- body-centered cubic Nb, at 15 GPa: PBEsol density of states within about 0.2 eV of the Fermi level 1.378 states/eV per atom, mean Fermi velocity 6.073 10⁵ m/s, melting point 3263 K [measured: Nb (bcc, Im-3m) at ambient pressure: melting point = 2741 K (polycrystal, reactor grade, unalloyed)]
- Cr3NiO6 [R3], on the lattice of Ti3NiO6: LDA (remark: doubtful) density of states within about 0.2 eV of the Fermi level 0.924 states/eV per atom, spin polarisation near the Fermi level 10.28 %
- AlBNSb [Cm, No. 8], -1.5% uniaxial strain along [010]: r²SCAN density of states within about 0.2 eV of the Fermi level 0.253 states/eV per atom, energy relative to the unstrained cell 2.325 meV/atom, uniaxial stress, positive in tension -2.577 GPa
- IrNiSi4 [R-3m, No. 166]: PBEsol density of states within about 0.2 eV of the Fermi level 0.225 states/eV per atom
- Ge3Ni2 [P-3m1, No. 164]: PBEsol density of states within about 0.2 eV of the Fermi level 0.552 states/eV per atom
- HfWMo2N4 [P2/m], +1% biaxial strain in the (100) plane: vdW-DF-cx density of states within about 0.2 eV of the Fermi level 0.446 states/eV per atom
- B2 RuV [Pm-3m, No. 221], +1% biaxial strain in the (001) plane: PBE density of states within about 0.2 eV of the Fermi level 1.666 states/eV per atom, mean Fermi velocity 2.897 10⁵ m/s, energy relative to the unstrained cell 2.472 meV/atom, mean in-plane stress, positive in tension 2.517 GPa
- Ge2MgSb4Sn [Cm, No. 8], +3% uniaxial strain along [010]: SCAN density of states within about 0.2 eV of the Fermi level 0.383 states/eV per atom